Li2 Ra1 S4 Si1 (space group I4̄2m) by r2SCAN shifted to the HSE06 gap => E_onset (direct absorption, α = 1/μm) 4.93 eV, theoretical absorption onset relative to the band gap 1.10 eV, E_onset (direct absorption, α = 10/μm) 5.07 eV, absorption coefficient at 589 nm from direct transitions 0.00 per μm, ideal PCE at 0.5 μm absorber thickness (direct transitions only) 0.0 %
Cs5IF4 (space group C2/m) by r2SCAN+rVV10 shifted to the HSE06 gap => E_onset (direct absorption, α = 1/μm) 5.42 eV, theoretical absorption onset relative to the band gap 0.94 eV, E_onset (direct absorption, α = 10/μm) 6.03 eV, absorption coefficient at 589 nm from direct transitions 0.00 per μm, ideal PCE at 0.5 μm absorber thickness (direct transitions only) 0.0 %
K2Zr2O5 (space group Pnna) by r2SCAN shifted to the HSE06 gap => E_onset (direct absorption, α = 1/μm) 5.80 eV, theoretical absorption onset relative to the band gap 0.18 eV, E_onset (direct absorption, α = 10/μm) 6.15 eV, absorption coefficient at 589 nm from direct transitions 0.00 per μm, ideal PCE at 0.5 μm absorber thickness (direct transitions only) 0.0 %
F1 Fe1 O1 (space group I4₁/a) by r2SCAN+U shifted to the HSE06 gap => E_onset (direct absorption, α = 1/μm) 3.89 eV, theoretical absorption onset relative to the band gap 0.23 eV, E_onset (direct absorption, α = 10/μm) 4.02 eV, absorption coefficient at 589 nm from direct transitions 0.00 per μm, ideal PCE at 0.5 μm absorber thickness (direct transitions only) 0.2 %
SrCaHf2O6 (space group Imm2) by r2SCAN shifted to the HSE06 gap => E_onset (direct absorption, α = 1/μm) 6.14 eV, theoretical absorption onset relative to the band gap 0.38 eV, E_onset (direct absorption, α = 10/μm) 6.42 eV, absorption coefficient at 589 nm from direct transitions 0.00 per μm, ideal PCE at 0.5 μm absorber thickness (direct transitions only) 0.0 %
Ca1 H2 O2 (space group C2/c) by r2SCAN shifted to the HSE06 gap => E_onset (direct absorption, α = 1/μm) 6.31 eV, theoretical absorption onset relative to the band gap 0.06 eV, E_onset (direct absorption, α = 10/μm) 7.21 eV, absorption coefficient at 589 nm from direct transitions 0.00 per μm, ideal PCE at 0.5 μm absorber thickness (direct transitions only) 0.0 %
LiMn(CO3)(SO4) (space group P21) by r2SCAN+U shifted to the HSE06 gap => E_onset (direct absorption, α = 1/μm) 3.45 eV, theoretical absorption onset relative to the band gap 0.03 eV, E_onset (direct absorption, α = 10/μm) 4.02 eV, absorption coefficient at 589 nm from direct transitions 0.00 per μm, ideal PCE at 0.5 μm absorber thickness (direct transitions only) 0.9 %
Na₄Cu(P₃O₉)₂·4H₂O (space group P1̄) by r2SCAN shifted to the HSE06 gap => E_onset (direct absorption, α = 1/μm) 6.22 eV, theoretical absorption onset relative to the band gap 1.42 eV, E_onset (direct absorption, α = 10/μm) 7.43 eV, absorption coefficient at 589 nm from direct transitions 0.00 per μm, ideal PCE at 0.5 μm absorber thickness (direct transitions only) 0.0 %
Ac1 Cu1 O6 Te1 (space group P312) by r2SCAN shifted to the HSE06 gap => E_onset (direct absorption, α = 1/μm) 2.94 eV, theoretical absorption onset relative to the band gap 0.08 eV, E_onset (direct absorption, α = 10/μm) 3.10 eV, absorption coefficient at 589 nm from direct transitions 0.00 per μm, ideal PCE at 0.5 μm absorber thickness (direct transitions only) 4.8 %
Cl6 Ir1 Rb1 Sr1 (space group P312) by r2SCAN+rVV10 shifted to the HSE06 gap => E_onset (direct absorption, α = 1/μm) 3.90 eV, theoretical absorption onset relative to the band gap 0.13 eV, E_onset (direct absorption, α = 10/μm) 5.83 eV, absorption coefficient at 589 nm from direct transitions 0.00 per μm, ideal PCE at 0.5 μm absorber thickness (direct transitions only) 0.1 %
C10H11Cl5N2Re (space group P21/m) by r2SCAN+rVV10 shifted to the HSE06 gap => E_onset (direct absorption, α = 1/μm) 3.10 eV, theoretical absorption onset relative to the band gap 0.17 eV, E_onset (direct absorption, α = 10/μm) 4.41 eV, absorption coefficient at 589 nm from direct transitions 0.00 per μm, ideal PCE at 0.5 μm absorber thickness (direct transitions only) 2.4 %
Br3 Cr1 Rb1 (space group P1̄) by r2SCAN+U+rVV10 shifted to the HSE06 gap => E_onset (direct absorption, α = 1/μm) 2.89 eV, theoretical absorption onset relative to the band gap 0.08 eV, E_onset (direct absorption, α = 10/μm) 4.90 eV, absorption coefficient at 589 nm from direct transitions 0.00 per μm, ideal PCE at 0.5 μm absorber thickness (direct transitions only) 3.4 %